Calculated properties

Crystal  Symmetry  Case  Method  Remark  Principal ²⁷Al hyperfine value (smallest in size) [MHz]  Principal ²⁷Al hyperfine value (middle in size) [MHz]  Principal ²⁷Al hyperfine value (largest in size) [MHz]
alpha-Al2O3  -  nearest-neighbor Cl_O–Y_Al pair, charge +2, spin 1/2, about C1 symmetry, nucleus: Al with 6 O at 1.84 to 1.98 Å, 1.87 Å from the atom with the most spin  HSE06  the isotropic part lacks core polarization  -15.6  -18.0  -18.6
AlN (aluminum nitride)  -  nearest-neighbor Mg_Al–Zr_Al pair, charge +1, spin 1/2, about Cs symmetry, nucleus: Al with 4 N at 1.87 to 1.91 Å, 1.91 Å from the atom with the most spin  HSE06  the isotropic part lacks core polarization  -24.2  -26.9  -27.8
monoclinic HfO2  -  nearest-neighbor Al_Hf–La_Hf pair, charge -1, spin 1/2, about C1 symmetry, nucleus: Al with 6 O at 1.85 to 2.22 Å, part of the defect, 1.87 Å from the atom with the most spin  HSE06  this charge is never the stable one; the isotropic part lacks core polarization  -10.5  -12.7  -13.3
C  Fd-3m, cubic  nearest-neighbor Al_C–O_C pair, charge -2, spin 1/2, about C1 symmetry, nucleus: Al with 1 O at 1.64 Å and 4 C at 1.81 to 2.21 Å, part of the defect, 2.5 Å from the atom with the most spin  HSE06  the isotropic part lacks core polarization  -5.15  -9.39  -9.92